N-type carriers in C14 Al2Hf (No. 194) was studied in HSE06 + SOC, where its S (600 K, doping 1e+18 cm⁻³) equals -2 uV/K, its S (600 K, doping 1e+19 cm⁻³) equals -3 uV/K and its S (600 K, doping 1e+20 cm⁻³) equals -7 uV/K.
Within HSE06 + SOC, hole carriers in SnAs4Te7 (No. 164) is found to have a S (600 K, doping 1e+18 cm⁻³) of 44 uV/K and a S (600 K, doping 1e+21 cm⁻³) of 21 uV/K.